{"compound": "AlAgTa", "space_group": "P2/m, no. 10", "system": "(001) surface", "method": "r2SCAN", "specific surface energy [J/m2]": 0.90}
{"compound": "Ta29AsN50", "space_group": "Cm", "system": "(111) surface", "method": "r2SCAN", "specific surface energy [J/m2]": 1.73}
{"compound": "Ga5CoHf", "space_group": "P4/mmm, no. 123", "system": "(112) surface, treated as non-magnetic", "method": "r2SCAN", "specific surface energy [J/m2]": 1.05}
{"compound": "nickel digermanide (NiGe2)", "space_group": "P4/mbm, no. 127", "system": "(101) surface, treated as non-magnetic", "method": "r2SCAN", "specific surface energy [J/m2]": 0.90}
{"compound": "Th4Al8LaSr3O24", "space_group": "R32, no. 155", "system": "(10-14) surface", "method": "r²SCAN+U", "specific surface energy [J/m2]": 1.33}
{"compound": "Sc22MnGdTe12Se24", "space_group": "Pmm2, no. 25", "system": "(010) surface", "method": "r²SCAN+rVV10", "specific surface energy [J/m2]": 0.49}
{"compound": "antiferroelectric potassium cyanide", "system": "(111) surface", "method": "r2SCAN", "specific surface energy [J/m2]": 0.19}
{"compound": "InAl3P4", "space_group": "Pmn21", "system": "(210) surface", "method": "r2SCAN", "specific surface energy [J/m2]": 0.84}
{"compound": "Ba3KSbTe2", "space_group": "Cc, no. 9", "system": "(130) surface", "method": "r²SCAN+rVV10", "specific surface energy [J/m2]": 0.56}
{"compound": "GeS2", "space_group": "P3221", "system": "(0001) surface", "method": "r²SCAN+rVV10", "specific surface energy [J/m2]": 0.33}
{"compound": "CsRbC2O4", "space_group": "P21/c", "system": "(010) surface", "method": "r²SCAN+rVV10", "specific surface energy [J/m2]": 0.30}
{"compound": "Cd8Ag6Pt3Ba2", "space_group": "R-3m, no. 166", "system": "(10-10) surface", "method": "r2SCAN", "specific surface energy [J/m2]": 0.81}
{"compound": "SnAg4Pd2", "space_group": "Cmmm, no. 65", "system": "(151) surface", "method": "r²SCAN+rVV10", "specific surface energy [J/m2]": 1.29}
{"compound": "Nb4Os4SnSb3", "space_group": "P-43m", "system": "(221) surface", "method": "r2SCAN", "specific surface energy [J/m2]": 2.05}
{"compound": "SnIn2Ni2", "space_group": "P3m1, no. 156", "system": "(0001) surface, treated as non-magnetic", "method": "r2SCAN", "specific surface energy [J/m2]": 0.96}
{"compound": "Mn9Pd10Ge8", "space_group": "R3", "system": "(02-21) surface", "method": "r2SCAN", "specific surface energy [J/m2]": 1.27}
{"compound": "NbTaHf22O24N16", "space_group": "Pm, no. 6", "system": "(021) surface", "method": "r2SCAN", "specific surface energy [J/m2]": 1.24}
{"compound": "BeInAlSiP4", "space_group": "I-4", "system": "(001) surface", "method": "r2SCAN", "remark": "may be polar", "specific surface energy [J/m2]": 1.24}
{"compound": "V2Al4O9", "space_group": "P-3c1, no. 165", "system": "(0001) surface", "method": "r2SCAN", "specific surface energy [J/m2]": 1.61}
{"compound": "silicon ditelluride (SiTe2)", "space_group": "R3, no. 146", "system": "(10-11) surface", "method": "r²SCAN+rVV10", "remark": "perhaps lowered by a distortion", "specific surface energy [J/m2]": 0.41}
{"compound": "AlRuTi2", "space_group": "Pmma, no. 51", "system": "(101) surface", "method": "PBEsol", "specific surface energy [J/m2]": 2.07}
{"compound": "B20-type manganese monogermanide", "system": "(201) surface", "method": "r2SCAN", "specific surface energy [J/m2]": 1.04}
{"compound": "lutetium(III) oxide (Lu2O3)", "space_group": "R-3c, no. 167", "system": "(10-14) surface", "method": "r2SCAN", "specific surface energy [J/m2]": 1.62}
{"compound": "InAg23S8Br8", "space_group": "C2, no. 5", "system": "(10-1) surface", "method": "r2SCAN", "specific surface energy [J/m2]": 0.19}